Mo(110)-(2×1) with 0.5 ML of O in threefold hollow sites, Ti atom (in C9H21O3Ti; bonded to 3 O, and to 2 O of the surface) of reacted Ti(OiPr)4 (split into C9H21O3Ti (on Mo and O) and C3H7O (on Mo)), coverage 0.55 per nm² by r²SCAN on r²SCAN+rVV10 geometries (remark: other products may be lower) → atoms-in-molecules (AIM) charge on Ti in the ground state 2.19 e, Bader charge on Ti in the core-hole state, including the charge of the hole 1.86 e, Bader electrons gained by the adsorbate upon core-hole creation (overestimates the charge transfer) 1.08